Simulation summary

[WC] Ga₂InLuN₄ (P3m1), in the ScInGa₂N₄ lattice: calculated lowest direct bandgap = 0.999 eV